Computed values

crystal	space group	system	method	result
monoclinic GaBiO3	Pm, No. 6	-	r2SCAN meta-GGA	V/N 13.0 Å³/atom
orthorhombic TiLaS3	Pnma, No. 62	-	r2SCAN meta-GGA	net magnetization 0.00 μ_B/atom
tetragonal ReTa3	P4/mmm, No. 123	(103)-oriented surface	r2SCAN meta-GGA	WF 4.42 eV
orthorhombic Ni2TcMoTa2B4	Pmm2, No. 25	-	r2SCAN meta-GGA	theoretical density 11.36 g/cm³; energy above the convex hull of competing phases -26 meV/atom; energy of cohesion 6.83 eV/atom; total DOS at the Fermi energy 0.39 per eV per atom